trigonal NaBaScCl6 [P-31c] | r2SCAN+rVV10 | average volume per atom: 29 Å³/atom
monoclinic Ta4Cr2Al3C3 [C2/c] | DFT (r2SCAN) | D(EF): 0.31 per eV per atom